First-principles data

| formula | case | functional | remark | ¹⁷O C_Q [MHz] | asymmetry η$_Q$ of the quadrupole coupling tensor |
|---|---|---|---|---|---|
| a-InGaZnO$_4$ model prepared by cooling at 270 K/ps | O atom (bonded to 4 In; 3.72 Å from the defect) at interstitial H (charge +1; as a hydroxyl; nearest metals Zn at 2.4 Å, Zn at 2.5 Å, Ga at 2.6 Å, In at 2.8 Å and Zn at 2.8 Å) | r²SCAN | such values missed their lab check; a learned potential made the glass; includes a lasting rearrangement of the glass | 2.14 | 0.42 |